First-principles data

compound & space group & system & theory & result \\
\hline
Sr4Ga6O12S & I-43m & +1.5% biaxial strain in the (001) plane & PET-OMat-S (machine-learned potential) & E$_{strained}$ − E$_{unstrained}$ 1.485 meV atom⁻¹; direction-averaged in-plane stress σ$_{ip}$ (positive for tension) 0.947 GPa \\
anti-CdI2-type tantalum hemicarbide & - & (10$\bar{1}$0) in-plane biaxial strain of -4.5%, no out-of-plane cell relaxation & MACE-MPA-0 (machine-learned potential) & E$_{strained}$ − E$_{unstrained}$ 149.4 meV atom⁻¹; direction-averaged in-plane stress σ$_{ip}$ (positive for tension) -43.48 GPa \\
monoclinic S$_{6}$Y$_{5}$ & C2/m & [010]–[001] shear strain: +3.38% & PET-OMat-S (machine-learned potential) & E$_{strained}$ − E$_{unstrained}$ 3.575 meV atom⁻¹; shear stress τ 1.489 GPa \\
hexagonal GaNiTa & P$\bar{6}$2m & -2% (0001) biaxial strain & PET-OMat-S (machine-learned potential) & E$_{strained}$ − E$_{unstrained}$ 7.259 meV atom⁻¹; direction-averaged in-plane stress σ$_{ip}$ (positive for tension) -4.126 GPa \\
In3Ga4P6As & Cm & -1.5% biaxial strain in the (100) plane & PET-MAD-S 1.6 (machine-learned potential) & E$_{strained}$ − E$_{unstrained}$ 4.492 meV atom⁻¹; direction-averaged in-plane stress σ$_{ip}$ (positive for tension) -2.150 GPa \\
monoclinic zirconium trisulfide & P2$_{1}$/m & [001]–[010] shear strain: +6.75% & r2SCAN+D3(BJ) & E$_{strained}$ − E$_{unstrained}$ 5.853 meV atom⁻¹; shear stress τ 1.256 GPa \\
rhombohedral Cu$_{4}$Pt$_{3}$ & R3m & +1% (0001) biaxial strain & MEAM (force field) & E$_{strained}$ − E$_{unstrained}$ 2.350 meV atom⁻¹; direction-averaged in-plane stress σ$_{ip}$ (positive for tension) 2.716 GPa \\
C4H10N4O2 & P21/c & +5.4% shear strain between [010] and [001] & rVV10 & E$_{strained}$ − E$_{unstrained}$ 0.664 meV atom⁻¹; shear stress τ 0.487 GPa \\
triclinic C$_{7}$Cr$_{3}$Mo$_{3}$N$_{5}$W$_{6}$ & P1 & +0.5% (001) biaxial strain & MACE-MPA-0 (machine-learned potential) & E$_{strained}$ − E$_{unstrained}$ 0.955 meV atom⁻¹; direction-averaged in-plane stress σ$_{ip}$ (positive for tension) 3.103 GPa \\
Zn2TiO4 & P4322 & -0.75% biaxial strain in the (001) plane & PBEsol & E$_{strained}$ − E$_{unstrained}$ 0.780 meV atom⁻¹; direction-averaged in-plane stress σ$_{ip}$ (positive for tension) -1.426 GPa \\
thortveitite-type indium disilicate & - & -1% strain applied along the [001] axis & PBEsol & E$_{strained}$ − E$_{unstrained}$ 0.653 meV atom⁻¹; longitudinal stress in uniaxial tension (+) or compression (−) -1.424 GPa \\
Te2PtS6 & C2/m & +1.5% uniaxial strain along [010] & rev-vdW-DF2 & E$_{strained}$ − E$_{unstrained}$ 1.536 meV atom⁻¹; longitudinal stress in uniaxial tension (+) or compression (−) 1.433 GPa \\
monoclinic HgPb$_{5}$Se$_{6}$ & C2/m & +1.5% (001) biaxial strain & GFN1-xTB (tight binding) & E$_{strained}$ − E$_{unstrained}$ 3.133 meV atom⁻¹; direction-averaged in-plane stress σ$_{ip}$ (positive for tension) 1.317 GPa \\
La2NiCuSi4 & Amm2 & +2.4% biaxial strain in the (001) plane & MACE-MPA-0 (machine-learned potential) & E$_{strained}$ − E$_{unstrained}$ 9.547 meV atom⁻¹; direction-averaged in-plane stress σ$_{ip}$ (positive for tension) 3.373 GPa \\
tetragonal CoCu$_{3}$Ti$_{4}$ & I4mm & -1.6% (001) biaxial strain & EAM (force field) & E$_{strained}$ − E$_{unstrained}$ 1.554 meV atom⁻¹; direction-averaged in-plane stress σ$_{ip}$ (positive for tension) -1.028 GPa \\
monoclinic C$_{6}$H$_{4}$ClNO & P2$_{1}$ & -2% (100) biaxial strain & r2SCAN+D3(BJ) & E$_{strained}$ − E$_{unstrained}$ 0.570 meV atom⁻¹; direction-averaged in-plane stress σ$_{ip}$ (positive for tension) -0.410 GPa \\